According to rev-vdW-DF2, the reaction H2* → 2 H* on Ru(0001) precovered with 1.9 dmpd per nm² (1.59 nm² cell, dmpd: 2,4-dimethylpentadienyl) has a H-H distance in the transition state (breaking bond) of 1.08 Å, a magnitude of the transition state's imaginary frequency (rigid slab) of 534 cm-1 and a net Bader charge on the adsorbate in the transition state of -0.14 e.
According to r2SCAN+rVV10, the etch step Cl2(g) → Cl (near the surface, with no covalent bond to it) + Cl (on a further Si), with none of the surface's bonds parted (the first reaction of Cl2 near the Si-Ge back bond of (*Ge)SiCl3; once the site has reacted with 2 Cl2; Ge in place of three of the site's Si neighbours) on Si(100)-(2×1), with one Cl on each dimer atom (1.18 nm² cell) (remark: this method missed its lab check on barriers; a higher saddle may lie on the way; another bond may react more easily; includes the strain of a crowded layer; the product is barely a minimum) has a reverse barrier of 0.02 eV.
According to PBEsol on r2SCAN+rVV10 geometries, I41/amd TiO₂ (anatase) as a freestanding (112) slab 2 cation layers thick (clean surface) (remark: not checked against measurements; the film left that phase as it relaxed, and what it became depends on the search) has an excess energy per surface area (mean of both faces, relative to the crystal) of 0.636 J/m² and a magnitude of the difference between its faces' vacuum levels of 0.00 eV.
At the DFT-HSE06 level, S on Se's site in free-standing monolayer 1T-ZrSe2 shows a most stable charge with Fermi level in mid gap of 0.00 e and an only stable charge of 0.00 e.
At the rev-vdW-DF2 level, Al(N(CH3)2)2Cp adsorbed on Al-terminated Al3Ti(110) (remark: this method missed its lab check) shows a formation energy (against Al(N(CH3)2)2Cp(g)) of -2.73 eV and a formation energy (against Al(s), CH4(g), NH3(g) and H2(g)) of 6.50 eV.
At the HSE06 on r2SCAN geometries level, an H atom (neighbours Zn at 1.77 Å (which has 4 O); nearest O at 2.46 and 2.54 Å) with the most spin in its sphere at interstitial H (charge 0; as H on metal; nearest metals Zn at 1.8 Å, Ga at 2.4 Å, Ga at 2.6 Å, Ga at 3.1 Å and Ga at 3.3 Å) in amorphous phase of In-Ga-Zn-O with 1:3:2 cation stoichiometry (remark: a learned potential made the glass; this form is never the stable one in HSE06) shows an isotropic ¹H hyperfine coupling of 1147 MHz, a principal ¹H hyperfine value (smallest in size) of 1143 MHz, a principal ¹H hyperfine value (middle in size) of 1147 MHz and a principal ¹H hyperfine value (largest in size) of 1150 MHz.
At the r2SCAN-D4//PBE0-D3(BJ) level, the gas-phase reaction P(SiMe3)3 → P(SiMe3)2 + SiMe3 shows a bond dissociation enthalpy at 298 K of 309.3 kJ/mol.
According to DFT-r2SCAN, a Zn atom (bonded to 4 O; 3.39 Å from the defect) at interstitial H (charge -1; as H on metal; nearest metals Zn at 1.5 Å, In at 2.2 Å, Zn at 2.5 Å, In at 2.6 Å and Zn at 2.8 Å) in non-crystalline In-Zn oxide of metal composition In:Zn = 1:2 (remark: not checked against measurements; a learned potential made the glass; usually not the lowest form at this charge; includes a lasting rearrangement of the glass; without the cell's charged background, about 0.2 eV higher per unit of positive charge; with the core hole its sign may differ) has an initial-state Zn 1s binding-energy shift (relative to its element's mean in the defect-free film) of -0.39 eV and an initial-state Zn 1s binding-energy shift (relative to the same atom without the defect) of 0.12 eV.